DFT results

B3LYP-D4/C-PCM with no outer waters gives aqueous-phase [CoF(H2O)5]+ (octahedral, quartet) a Co–F bond distance of 1.948 angstrom, a min. Co–water bond length of 2.138 angstrom and a longest Co–OH2 bond length of 2.162 angstrom.